| formula | case | functional | average anion displacement relative to the cations [Å] | effective charge per anion over the polarisation reversal path [e] |
|---|---|---|---|---|
| La-doped polar orthorhombic HfO2 (Pca2₁) with La on 6.25% of cation sites and charge-compensating vacancies on 1.56% of O sites | Hf30La2O63 SQS (one configuration), (111) film strained biaxially by -2%, collective polarization reversal, o-t-o path | r2SCAN+rVV10 | 0.530 | -1.95 |